Calculated properties

P substituting for N (site 4 of 4) in ScYN₂ (Cmmm, orthorhombic) (substitution level 1/24) was studied in DFT-PBEsol, where its energy of substitution equals 2.57 eV.
Al substituting for Mg in Mg₂C₃ (C2/m, monoclinic) (substitution level 1/24) was studied in DFT-PBEsol, where its energy of substitution equals 1.46 eV.